With r2SCAN with semicore states, we obtain for an O atom (bonded to 3 In at 2.07 to 2.14 Å) in amorphous In-Zn mixed oxide with a molar In-to-Zn ratio of 5:1 (defect-free, quenched sample 3) (remark: such values missed their lab check; a learned potential made the glass) a C_Q (e²qQ/h) of ¹⁷O of 5.11 MHz.
Calculations on a freestanding 1.25-nm-thick (110)-oriented thin film of osmium monosilicide in Pm-3m, cubic (6 atomic layers, 300 K, current along [001]) with PBEsol on rescaled r2SCAN geometries (remark: not checked against measurements) yield a ballistic Landauer conductance per unit width at μ − E_F = -0.2 eV of 11.3 G₀/nm, a ballistic Landauer conductance per unit width at μ − E_F = -0.1 eV of 11.2 G₀/nm, a ballistic Landauer conductance per unit width at μ − E_F = +0.1 eV of 10.7 G₀/nm and a ballistic Landauer conductance per unit width at μ − E_F = +0.2 eV of 10.0 G₀/nm.